DFT results

Calculations on ZnO (P63mc) at a doping level of 1.2×10²¹ cm⁻³ (2.78% substitution of Zn by Pb) (neutral dopants on a regular lattice, r2SCAN cell of the dopant-free crystal, SOC off) with HSE06 on r²SCAN geometries (remark: not checked against measurements; one dopant per cell can't show mixed charge states) yield a number of free carriers per dopant in the host's bands of 0.00.
With r2SCAN meta-GGA, we obtain for heavily zinc-doped 4H-SiC (P6_3mc) with 1.56% silicon-site substitution (7.6×10²⁰ cm⁻³) (periodic neutral impurity centers of 3m symmetry, hexagonal site with a first shell of 4 C, pristine r2SCAN lattice vectors, non-SOC calculation) (remark: not checked against measurements; another form is close in energy, and other methods may prefer it; one dopant per cell can't show mixed charge states) a number of free carriers per dopant in the host's bands of 0.00.
Calculations on Zn2SnO4 (P4122):Ce_Sn 25%, 3.1×10²¹ cm⁻³ (neutral dopants in a periodic supercell, undoped r2SCAN lattice parameters, without SOC) with LAK on r²SCAN geometries (remark: not checked against measurements) yield a number of free carriers per dopant in the host's bands of 0.00.
With LAK on r²SCAN geometries, we obtain for ZnO (P63mc) at a doping level of 2.6×10²¹ cm⁻³ (6.25% substitution of Zn by Pb) (neutral dopants on a regular lattice, r2SCAN cell of the dopant-free crystal, SOC off) (remark: not checked against measurements; one dopant per cell can't show mixed charge states) a number of free carriers per dopant in the host's bands of 0.00.
Calculations on 2H-MoTe2 (P63/mmc) with Re on 12.5% of the Mo sites (1.6×10²¹ cm⁻³) (bulk layered crystal, periodic array of neutral dopants, at the undoped r2SCAN+rVV10 lattice, site symmetry mm2, no spin-orbit coupling) with LAK on r²SCAN+rVV10 geometries (remark: not checked against measurements; another form is close in energy, and other methods may prefer it; one dopant per cell can't show mixed charge states) yield a number of free carriers per dopant in the host's bands of 0.00.
With LAK on r²SCAN geometries, we obtain for R3m-structured InGaZnO4 with 7.7×10²⁰ Sr atoms per cubic centimeter in place of 6.25% of its Zn atoms (non-SOC calculation, crystal with distinct Ga and Zn layers, ordered array of charge-neutral dopants, local symmetry C_s, undoped lattice constants from r2SCAN) (remark: not checked against measurements) a number of free carriers per dopant in the host's bands of 0.00.
Calculations on 2H-WS2 (P63/mmc) with F on 1% of the S sites (3.7×10²⁰ cm⁻³) (bulk layered crystal, periodic array of neutral dopants, at the undoped r2SCAN+rVV10 lattice, site symmetry m, no spin-orbit coupling) with r²SCAN on r²SCAN+rVV10 geometries (remark: not checked against measurements; another form is close in energy, and other methods may prefer it; one dopant per cell can't show mixed charge states) yield a number of free carriers per dopant in the host's bands of 0.00.
With TASK on r²SCAN geometries, we obtain for MgZnO2 (Pmc21) with 6.25% of the Mg sites occupied by Sn (1.3×10²¹ cm⁻³) (ordered alloy, periodically repeated neutral dopants, lattice constants fixed at the undoped r2SCAN values, no SOC) (remark: not checked against measurements; one dopant per cell can't show mixed charge states) a number of free carriers per dopant in the host's bands of 0.00.
Calculations on Si3Ge:C (P-4m2, [C] = 3.8×10²⁰ cm⁻³, 1.04% of Si sites) (ordered alloy, neutral dopants repeated periodically, site with 4 Si neighbors, r2SCAN lattice constants of the undoped host, site symmetry -42m, SOC neglected) with r2SCAN meta-GGA (remark: not checked against measurements; another form is close in energy, and other methods may prefer it) yield a number of free carriers per dopant in the host's bands of 0.00.
With LAK on r²SCAN geometries, we obtain for 3C-SiC (space group F-43m) with 1.56% of the C atoms replaced by Pb (7.6×10²⁰ cm⁻³) (neutral dopants in a periodic supercell, undoped r2SCAN lattice parameters, without SOC) (remark: not checked against measurements) a number of free carriers per dopant in the host's bands of 0.00.
With TASK on r²SCAN geometries, we obtain for β-Ga2O3 (C2/m) with P on 8.33% of the Ga sites (3.2×10²¹ cm⁻³) (periodic array of neutral dopants, site beside 4 O, at the undoped r2SCAN lattice, site symmetry m, no spin-orbit coupling) (remark: not checked against measurements; another form is close in energy, and other methods may prefer it; one dopant per cell can't show mixed charge states) a number of free carriers per dopant in the host's bands of 0.00.
With TASK on r²SCAN geometries, we obtain for In2O3 (space group Ia-3) with 4.17% of the O atoms replaced by S (1.9×10²¹ cm⁻³) (neutral dopants in a periodic supercell, undoped r2SCAN lattice parameters, without SOC) (remark: not checked against measurements) a number of free carriers per dopant in the host's bands of 0.00.